crystal; space group; method; density of states within about 0.4 eV of the Fermi level [states/eV per atom]
La2Ni2Zn; C2/m; optPBE-vdW; 0.863
Hg2Ca; No. 12; PBEsol; 0.466